- NbSSe (P-6m2), +3% uniaxial strain along [0001], other dimensions held: LDA (remark: doubtful) average DOS within approximately ±0.4 eV of the Fermi level 0.704 states/eV per atom
- CrV4TaO12 (Cmmm): PBE average DOS within approximately ±0.4 eV of the Fermi level 0.400 states/eV per atom, spin polarization ratio near the Fermi energy 90.70 %, largest single-site spin moment (m_max) 2.615 μ_B
- ordered Ba0.5Ca0.5HfO3 (P4/mmm): SevenNet-0 (machine-learned potential) Voigt–Reuss–Hill shear modulus 89.11 GPa, aggregate Young's modulus Y (VRH) 226.4 GPa, second-order elastic constant C11 324.8 GPa, second-order elastic constant C12 90.60 GPa, second-order elastic constant C13 82.46 GPa, second-order elastic constant C33 319.8 GPa
- Bi2S3, 2D sheet: r2SCAN E_vac − E_CBM 4.30 eV
- RbAu4In2 (I4/mcm), +1.6% uniaxial strain along [001]: r2SCAN stress along the uniaxial loading direction (positive for tension) 1.677 GPa
- ordered W0.5Mo0.5 (R-3m): WC (remark: doubtful: it includes the strain energy of another functional's geometry) total energy with respect to the Cmmm-ordered phase -2.143 meV per atom
- ordered Sn0.75Si0.25O2 (R-3): MACE-MPA-0 (machine-learned potential) cell volume per atom 10.4 A^3/atom
- ordered InGa0.5Al0.5S3 (P-6m2): SevenNet-0 (machine-learned potential) second-order elastic constant C44 30.45 GPa, Poisson's ratio (Hill) 0.375, longitudinal acoustic velocity (polycrystalline average) 4.948 km/s, polycrystalline transverse sound velocity 2.216 km/s, Debye temperature from elastic constants 267.3 K
- Ni2AgCuAl2 (Amm2), +2.4% biaxial strain in the (001) plane: PET-MAD-S 1.6 (machine-learned potential) strain energy 12.90 meV per atom, mean in-plane stress σ∥ (positive = tensile) 5.434 GPa
- BaCaLuAsO6 (F-43m): PBE (remark: doubtful) directionally averaged hole effective mass (harmonic mean) 1.295 mₑ
- Hf5C2N3 (I4/mmm), +1.2% uniaxial strain along [001]: PBEsol cell volume per atom 11.8 A^3/atom
- rutile SnO2, (001) in-plane biaxial strain of +1%: rigid-ion Morse (force field) strain energy 3.011 meV per atom, mean in-plane stress σ∥ (positive = tensile) 3.958 GPa
- TiSiO4 (P2), +1.5% biaxial strain in the (100) plane: MACE-MPA-0 (machine-learned potential) cell volume per atom 16.5 A^3/atom
- ordered W0.25Mo0.75O3 (Pm), shear strain of +2.25% between the [010] and [100] directions: rev-vdW-DF2 mean nearest-neighbour distance 1.778 Å, shortest Mo–neighbor distance in the first coordination shell 1.680 Å, longest Mo–X distance (X = first-shell neighbor) 2.130 Å
- MgS (P63mc): SevenNet-l3i5+D3(BJ) (machine-learned potential) wavenumber of the lowest-lying optical phonon at the Brillouin zone centre (negative if imaginary) 44.29 1/cm
- cubic NaTaO3 (Pm-3m): PBE wavenumber of the lowest-lying optical phonon at the Brillouin zone centre (negative if imaginary) -55.85 1/cm, mean electronic dielectric constant ε∞ 5.206, directionally averaged long-wavelength refractive index 2.282, extraordinary minus ordinary refractive index 0.000
- Li3ScF2Cl4 (I4/mmm): PBE E_form -2.36 eV/atom
- Sn2PbSeTe2 (P-3m1): PET-OMAD-S (machine-learned potential) second-order elastic constant C44 43.30 GPa
- MoSe2, 2D sheet: PBE E_vac − E_CBM 3.71 eV
- Cs4PbCl6 (R-3c): PBE mass per unit volume 3.582 g/cm3, mean nearest-neighbour distance 3.163 Å, unit cell dimension a 13.48 Å, lattice parameter c 16.82 Å, mean first-shell distance ⟨R⟩ for the Cl site 2.924 Å [experiment: a = 13.182, c = 16.641 Å]
- Fe2Co (R32), -2.25% biaxial strain in the (0001) plane: PBEsol unit cell dimension a 4.104 Å, lattice parameter c 11.70 Å, mass per unit volume 9.963 g/cm3, mean nearest-neighbour distance 2.367 Å, shortest Fe–neighbor distance in the first coordination shell 2.364 Å, longest Fe–X distance (X = first-shell neighbor) 2.383 Å
- Ag3CuIn8 (C222): RPBE E_form -0.02 eV/atom
- ordered Sc0.25In0.5Al0.25N (Pmm2): PBEsol (remark: doubtful: it includes the strain energy of another functional's geometry) total energy with respect to the Pmmm-ordered phase -36.64 meV per atom
- MnV2O6 (C2/m), at 12 gigapascals: PBE cell volume per atom 10.3 A^3/atom